Crystal & System & Theory & Remark & Result \\
\hline
W-site Ni in amorphous Ni$_{55}$W$_{45}$ & arithmetic mean over sites & r2SCAN & not checked against measurements; a learned potential made the glass; only 1 site gave a value & substitution energy with bulk Ni and bulk W as reference states 0.36 eV \\
loss of one Br atom from adsorbed MoOBr$_3$ to the surface, forming MoOBr$_2$* and Br*, on Si-terminated Mo$_5$Si$_3$(110) & - & r2SCAN+rVV10//rev-vdW-DF2 & this method puts whole depositions too far uphill & reaction energy E$_{rxn}$, non-interacting separate adsorbates -0.96 eV \\